bare β-Ga2O3(010), surface Ga atom (bonded to 5 O; 1.8 Å below the adsorbate-free surface's top heavy atom) beside reacted SiH2I2 (split into SiH2 (on O) and 2 × I (on Ga)), coverage 0.73 per nm² | r2SCAN ΔSCF on r2SCAN+rVV10 geometries (remark: its lab check passed, but had no case like this; the surface is metastable, as it has a lower form; other products may be lower) | Ga 2p3/2 BE shift from the substrate signal 0.72 eV | initial-state Ga 2p3/2 chemical shift referenced to the substrate signal 0.76 eV | final-state (screening) contribution to the Ga 2p3/2 binding energy shift from the substrate line -0.04 eV
a-InGaZnO4 with OH coverage of 6.9 nm⁻², surface Ga atom (bonded to 3 O, and to N of the adsorbate; 1.1 Å below the adsorbate-free surface's top heavy atom) beside intact adsorbed SiH2(NHtBu)2, 0.43 nm⁻² coverage | PBEsol ΔSCF on r2SCAN+rVV10 geometries (remark: its lab check passed, but had no case like this; one small patch, and a learned potential made the glass; the surface is metastable, as it has a lower form; a bond of the surface opens) | Ga 2p3/2 BE shift from the substrate signal 0.57 eV